Formula  Space group  Case  Functional  Result
Cu3In2GaSe6  C2  (20-1) surface, ending in 3 Se over Cu3InGa2, from the bulk band edges  hybrid DFT (HSE06)  ionization potential 5.6 eV
(110)-oriented cubic IrVGe surface  F-43m  IrVGe termination above IrVGe, from the bulk band edges  DFT (r2SCAN)  ionization potential 4.8 eV
monoclinic Mg$_6$SeS$_5$  C2/m  F$_\text{Se}$ center  r²SCAN with HSE06 band edges  transition level above valence band (+1/0) 3.49 eV; transition level below conduction band (+1/0) 0.05 eV
(100)-oriented tetragonal In$_2$AuPdBa surface  P4/nmm  In2AuPdBa termination above In2AuPdBa  DFT (r2SCAN)  work function 3.5 eV
trigonal TiScSbO$_6$  P-31c  V$_\text{Sb}$ center  r²SCAN with HSE06 band edges  transition level above valence band (-2/-3) 2.00 eV; transition level below conduction band (-2/-3) 2.44 eV; transition level above valence band (-3/-5) 2.21 eV; transition level below conduction band (-3/-5) 2.22 eV
(100)-oriented monoclinic V$_6$MgO$_{15}$ surface  Cm  O termination above O, V and O  DFT (r2SCAN)  work function 5.2 eV
cubic Sc$_2$O$_3$  Ia-3  Mn$_\text{i}$ diffusion, bixbyite, q=+3, unpaired electrons: 4  hybrid DFT (HSE06)  migration barrier (in all three dimensions) 0.93 eV
(11-20)-oriented rhombohedral Ga$_4$CdSb$_4$S surface  R3m  Ga4CdSb4S termination above Ga4CdSb4S, from the bulk band edges  hybrid DFT (HSE06)  ionization potential 4.8 eV
cubic ordered In$_{0.25}$Al$_{0.75}$As  P-43m  V$_\text{Al}$ center  r²SCAN with HSE06 band edges  transition level above valence band (-2/-3) 1.28 eV; transition level below conduction band (-2/-3) 0.90 eV
(101)-oriented tetragonal TiYGe surface  I4/mmm  Ge termination above Ti  DFT (r2SCAN)  work function 4.6 eV
(001)-oriented tetragonal PrTeCl surface  P4/nmm  Te termination above Pr  r²SCAN+rVV10  outer atoms move out from slab middle (Te) 0.10 Å
CaV$_{0.5}$Sc$_{1.5}$O$_4$  P2$_1$/c  disordered solid solution  r²SCAN+U  mean nearest neighbour distances (V–O) 2.07 Å; mean nearest neighbour distances (Sc–O) 2.12 Å